{"formula": "baddeleyite (zirconium dioxide)", "case": "pair made of substitutional Y on the Zr site and substitutional Cl on the O site, q = +1, S = 1/2, 3-fold coordinated O site with a mean Zr–O distance of 2.09 Å, approximate C1 symmetry", "xc": "hybrid DFT (HSE06)", "remark": "this charge is never the stable one", "net spin on all the Cl atoms [electrons]": 0.14, "net spin on all the O atoms [electrons]": 0.88, "net spin on all the Y atoms [electrons]": 0.00, "net spin on all the Zr atoms [electrons]": -0.01}